1. Sc5NiZn4 in P4/mmm: r2SCAN ħω_p 4.35 eV, Fermi velocity vF (rms) 4.29 ×10⁵ m/s, ρ0 × λ 11.8 ×10⁻¹⁶ Ω m², smallest principal plasma frequency 3.98 eV, plasma frequency along the direction where it is highest 4.52 eV, ρλ product along the best axis 11.1 ×10⁻¹⁶ Ω m²
2. Au2LaZn in Pnma, #62: r2SCAN ħω_p 2.38 eV, Fermi velocity vF (rms) 3.15 ×10⁵ m/s, ρ0 × λ 29.4 ×10⁻¹⁶ Ω m², smallest principal plasma frequency 2.25 eV, plasma frequency along the direction where it is highest 2.56 eV, ρλ product along the best axis 26.8 ×10⁻¹⁶ Ω m²
3. Ga2In3Sn3 in P-1, #2: r2SCAN ħω_p 6.56 eV, Fermi velocity vF (rms) 10.0 ×10⁵ m/s, ρ0 × λ 12.3 ×10⁻¹⁶ Ω m², smallest principal plasma frequency 5.64 eV, plasma frequency along the direction where it is highest 7.43 eV, ρλ product along the best axis 10.1 ×10⁻¹⁶ Ω m²
4. Ba3Cu11 in Immm: r2SCAN ħω_p 3.81 eV, Fermi velocity vF (rms) 5.20 ×10⁵ m/s, ρ0 × λ 18.9 ×10⁻¹⁶ Ω m², smallest principal plasma frequency 2.53 eV, plasma frequency along the direction where it is highest 4.36 eV, ρλ product along the best axis 15.2 ×10⁻¹⁶ Ω m²
5. IrAuZn2 in I4/mmm: r2SCAN ħω_p 6.76 eV, Fermi velocity vF (rms) 10.1 ×10⁵ m/s, ρ0 × λ 11.2 ×10⁻¹⁶ Ω m², smallest principal plasma frequency 6.02 eV, plasma frequency along the direction where it is highest 8.05 eV, ρλ product along the best axis 7.81 ×10⁻¹⁶ Ω m²
6. Mo5PdRh6 in Immm, #71: r2SCAN ħω_p 3.78 eV, Fermi velocity vF (rms) 3.58 ×10⁵ m/s, ρ0 × λ 13.9 ×10⁻¹⁶ Ω m², smallest principal plasma frequency 2.90 eV, plasma frequency along the direction where it is highest 4.41 eV, ρλ product along the best axis 10.4 ×10⁻¹⁶ Ω m²
7. FeZn in Pmma, #51: r2SCAN ħω_p 3.80 eV, Fermi velocity vF (rms) 4.19 ×10⁵ m/s, ρ0 × λ 15.3 ×10⁻¹⁶ Ω m², smallest principal plasma frequency 3.24 eV, plasma frequency along the direction where it is highest 4.65 eV, ρλ product along the best axis 10.9 ×10⁻¹⁶ Ω m²
8. GaIn6Mg10 in P-31m, #162: r2SCAN ħω_p 5.64 eV, Fermi velocity vF (rms) 8.21 ×10⁵ m/s, ρ0 × λ 13.6 ×10⁻¹⁶ Ω m², smallest principal plasma frequency 5.60 eV, plasma frequency along the direction where it is highest 5.72 eV, ρλ product along the best axis 13.4 ×10⁻¹⁶ Ω m²
9. Au2Ba8P in C2/m, #12: r2SCAN ħω_p 1.17 eV, Fermi velocity vF (rms) 2.00 ×10⁵ m/s, ρ0 × λ 76.6 ×10⁻¹⁶ Ω m², smallest principal plasma frequency 1.07 eV, plasma frequency along the direction where it is highest 1.26 eV, ρλ product along the best axis 68.6 ×10⁻¹⁶ Ω m²
10. AlHfIr2La in I-4m2, #119: r2SCAN ħω_p 3.70 eV, Fermi velocity vF (rms) 4.12 ×10⁵ m/s, ρ0 × λ 15.9 ×10⁻¹⁶ Ω m², smallest principal plasma frequency 3.02 eV, plasma frequency along the direction where it is highest 3.99 eV, ρλ product along the best axis 13.4 ×10⁻¹⁶ Ω m²
11. Ag2InSc4Zn in R-3m, #166: r2SCAN ħω_p 3.78 eV, Fermi velocity vF (rms) 4.08 ×10⁵ m/s, ρ0 × λ 14.9 ×10⁻¹⁶ Ω m², smallest principal plasma frequency 3.77 eV, plasma frequency along the direction where it is highest 3.80 eV, ρλ product along the best axis 14.6 ×10⁻¹⁶ Ω m²
12. Nb3Se4 in C2/m, #12: r2SCAN ħω_p 1.13 eV, Fermi velocity vF (rms) 2.09 ×10⁵ m/s, ρ0 × λ 92.0 ×10⁻¹⁶ Ω m², smallest principal plasma frequency 0.60 eV, plasma frequency along the direction where it is highest 1.51 eV, ρλ product along the best axis 55.7 ×10⁻¹⁶ Ω m²